DFT results

Compound, Symmetry, Theory, Remark, Formation energy [eV atom⁻¹]
tetragonal V3Mo2Ru, "P4/mmm, no. 123", DFT-PBEsol, -, -0.20
tetragonal CaHfN2, "P4/nmm, no. 129", DFT-HSE06, -, -1.44
Cu2MnGeS2Te2, Fmm2, optB88-vdW, doubtful: it includes the strain energy of another functional's geometry, -0.25
cubic Ti7In, "Fm-3m, no. 225", DFT-PBEsol, -, -0.03
monoclinic CsK3Ag2Sb2, "Pm, no. 6", DFT (LDA), doubtful: it includes the strain energy of another functional's geometry, -0.37
orthorhombic Ti3MoS2Se6, "Pmm2, no. 25", revTPSS, doubtful: it includes the strain energy of another functional's geometry, -0.96
BaWF6, Fm-3m, DFT (LDA), -, -3.15
orthorhombic Ba2SrS3, "Immm, no. 71", SOGGA11, -, -1.91